Calculations on Ge(W) in WO₃ (space group P2₁/c, monoclinic) with DD-RSH-CAM yield a distance from the Ge atom to its nearest neighbour, O (charge +3) of 1.69 Å, a displacement of the Ge atom from the lattice site (charge +3) of 0.90 Å, a distance from the Ge atom to its nearest neighbour, O (charge +2) of 1.72 Å, a displacement of the Ge atom from the lattice site (charge +2) of 0.72 Å, a distance from the Ge atom to its nearest neighbour, O (charge -1) of 1.83 Å and a displacement of the Ge atom from the lattice site (charge -1) of 0.28 Å.

With PBEsol on rescaled r2SCAN geometries, we obtain for C trapped at a vacancy of Rh in RhAl (space group Pm-3m) (C next to 4 Al and 1 Rh, including the vacancy's formation, C taken from CH4 with release of H2, removed Rh referred to the pure element) (remark: not checked against measurements) a solution energy (without zero-point energy) of 6.29 eV and a solution energy (with zero-point energy from r2SCAN) of 5.74 eV.

With RPBE, we obtain for Au_5 on TiN(111) whose next N layer is fully replaced by NH (lowest-energy geometry found, no chemical reaction with the support) (remark: the same calculation in r2SCAN+rVV10 missed its lab check; a larger cell may hold a lower, longer shape; an idealized termination) a binding energy per atom against isolated adatoms (positive if bound) of 0.52 eV, an energy to detach one atom as an isolated adatom of 0.87 eV, an energy per atom relative to the bulk metal of 0.81 eV, a binding energy per atom against free atoms (positive if bound) of 1.65 eV and an energy to split into adsorbed clusters of 3 and 2 atoms of 0.72 eV.

Calculations on Se(C) in diamond (C) (defect charge +2, concentration 1e20 cm⁻³, carrier-phonon scattering not included) with HSE06 (partly with r2SCAN force constants) + T-matrix and Boltzmann transport (remark: the same calculation in r2SCAN missed its lab check on dopants that give free carriers; from a small supercell, whose images affect the defect strongly) yield a lattice thermal conductivity at 300 K (free paths limited by boundaries to 20 nm) of 64.9 W/(m K), a lattice thermal conductivity at 300 K (free paths limited by boundaries to 100 nm) of 177 W/(m K) and a lattice thermal conductivity at 300 K (free paths limited by boundaries to 1000 nm) of 339 W/(m K).

With r2SCAN+rVV10, we obtain for one Ar atom in a-C:H with a hydrogen content of 36 at.% (simulation cell C₉₆H₅₄) (energetically preferred site in one glass model, centered 2.8 Å from the nearest atom of the unperturbed network, closest approach Ar–H at 2.80 Å, guest at rest) (remark: the glass is a bond-switching model) a Bader charge of Ar of -0.01 e, a largest displacement of an atom of the glass of 0.07 Å and a strain energy of the glass of 0.00 eV.

Calculations on a lattice Si atom given an initial recoil energy in Si (space group Fd3̄m, cubic) (144-atom simulation box at 0 K, 4 bonded Si neighbours, knock-on along [0.33 0.32 1] at 30° to the direction towards one of them, Si atom 2.0 Å forward along the recoil axis and 1.2 Å off it) with r2SCAN molecular dynamics (remark: not checked against measurements; may be too low, as the damage wasn't relaxed) yield a threshold displacement energy (for any lasting damage) of 23.7 eV and a threshold displacement energy (for a Frenkel pair, not necessarily of the struck atom) of 23.7 eV.

Calculations on the gas-phase dissociative electron attachment e⁻ + SnH → Sn + H⁻ with r2SCAN-D4//ωB97X-D3(BJ) (remark: not checked against measurements; an atom's spin-orbit lowering may be too small) yield a thermochemical threshold energy at 0 K of 1.85 eV.

With ωB97M-V//ωB97X-D3(BJ), we obtain for the gas-phase dissociation CBrI3⁺ (rearranged) → CBrI2⁺ + I (remark: not checked against measurements) a dissociation energy at 0 K of 0.10 eV.

With r2SCAN-D4//ωB97X-D3(BJ), we obtain for the gas-phase dissociative ionization e⁻ + SiCl2(NMe2)2 → SiCl2(NMe2) + NMe2⁺ + 2 e⁻ (remark: not checked against measurements; a ground state's spin is unsure; the ion is taken intact, though it has a lower isomer) a thermochemical threshold energy at 0 K of 12.40 eV.

Calculations on a Ga atom (bonded to 5 O; 2.52 Å from the defect) at an O vacancy holding two H (charge +2; as one H on metal and a hydroxyl; the missing O was bonded to 3 Ga; nearest metals Ga at 1.8 Å, Ga at 1.9 Å, Ga at 2.2 Å, Ga at 2.8 Å and Ga at 2.9 Å) in amorphous Ga2O3 with HSE06 on r2SCAN geometries (remark: such values missed their lab check; a learned potential made the glass) yield a quadrupole coupling C_Q of ⁷¹Ga of 10.8 MHz.

With B2GP-PLYP-D3(BJ)//ωB97X-D3(BJ), we obtain for dissociative electron ionisation of an isolated TiHCl₂ molecule giving neutral TiCl₂, H⁺ and 2 outgoing electrons (remark: not checked against measurements) a thermochemical threshold energy at 0 K of 15.92 eV.

Calculations on a short-circuited NiSi₂(111)/AlN(0001)/NiSi₂(111) capacitor with a wurtzite film and Si-terminated electrodes (8 cation planes thick, fluorite-type NiSi2 strained to fit the film, abrupt single-domain model, planes counted from the interface that the polarization points away from) with r2SCAN+rVV10 (remark: not checked against measurements; the electrode is strained by up to 5.8%; an electrode reconstructed) yield an out-of-plane polar cation-anion offset in cation plane 1 of 0.58 Å, an out-of-plane polar cation-anion offset in cation plane 2 of 0.60 Å, an out-of-plane polar cation-anion offset in cation plane 3 of 0.60 Å, an out-of-plane polar cation-anion offset in cation plane 4 of 0.60 Å, an out-of-plane polar cation-anion offset in cation plane 5 of 0.60 Å and an out-of-plane polar cation-anion offset in cation plane 6 of 0.60 Å.